First-principles data

## ZrC (space group Fm3̄m, #225), one O atom captured by the Zr monovacancy, 5-fold Zr-coordinated O, matrix C moved away from the lattice positions
r2SCAN results
remark: not checked against measurements; the lone vacancy reconstructs, with host C displaced off the lattice sites
interstitial O–vacancy binding energy without zero-point correction (positive = attractive): 4.42 eV
interstitial O–vacancy binding energy including zero-point energy (positive = attractive): 4.41 eV

## ZrN (space group Fm-3m), O trapped at a vacancy of Zr, O next to 3 Zr and 4 N
r²SCAN+rVV10 on rescaled r²SCAN geometries results
remark: not checked against measurements; a site further from the vacancy may bind it more
interstitial O–vacancy binding energy without zero-point correction (positive = attractive): 0.08 eV
zero-point-corrected vacancy binding energy E_bind of interstitial O (ZPE from r2SCAN, positive when binding is favorable): 0.10 eV